{"compound": "vanadium hafnium tantalum carbide (VHfTaC3)", "space_group": "P-3m1, no. 164", "system": "17% unlike-species pairs, P-3m1 ordering", "method": "PET-OMAD-S (machine-learned potential)", "energy relative to the P-3m1 ordering with 33% unlike pairs [meV/atom]": 13.47}
{"compound": "scandium aluminum nitride (Sc2AlN3)", "space_group": "P-3m1, no. 164", "system": "33% unlike-species pairs, P3m1 ordering", "method": "MACE-MPA-0 (machine-learned potential)", "energy relative to the P-3m1 ordering with 33% unlike pairs [meV/atom]": -2.942}
{"compound": "zirconium titanium nitride (ZrTi2N3)", "space_group": "P-3m1, no. 164", "system": "17% unlike-species pairs, P3m1 ordering", "method": "DFT-r2SCAN", "remark": "doubtful: it includes the strain energy of another functional's geometry", "energy relative to the P-3m1 ordering with 33% unlike pairs [meV/atom]": 1.380}
{"compound": "lanthanum indium nitride (LaIn2N3)", "space_group": "P-3m1, no. 164", "system": "33% unlike-species pairs, P3m1 ordering", "method": "PBE+D4", "remark": "doubtful: it includes the strain energy of another functional's geometry", "energy relative to the P-3m1 ordering with 33% unlike pairs [meV/atom]": 3.288}
{"compound": "potassium sodium chloride (K2NaCl3)", "space_group": "P-3m1, no. 164", "system": "17% unlike-species pairs, P-3m1 ordering", "method": "SevenNet-l3i5 (machine-learned potential)", "energy relative to the P-3m1 ordering with 33% unlike pairs [meV/atom]": 0.986}
{"compound": "Sn3STe2", "space_group": "P-3m1, no. 164", "system": "17% unlike-species pairs, P-3m1 ordering", "method": "DFT-r2SCAN", "remark": "doubtful: it includes the strain energy of another functional's geometry", "energy relative to the P-3m1 ordering with 33% unlike pairs [meV/atom]": 0.424}
{"compound": "barium strontium oxide (BaSr2O3)", "space_group": "P-3m1, no. 164", "system": "17% unlike-species pairs, P-3m1 ordering", "method": "DFT (LDA)", "remark": "doubtful: it includes the strain energy of another functional's geometry", "energy relative to the P-3m1 ordering with 33% unlike pairs [meV/atom]": 0.233}
{"compound": "Ga3Te2S", "space_group": "P3m1, no. 156", "system": "33% unlike-species pairs, P3m1 ordering", "method": "DFT (LDA)", "remark": "doubtful: it includes the strain energy of another functional's geometry", "energy relative to the P-3m1 ordering with 33% unlike pairs [meV/atom]": 0.222}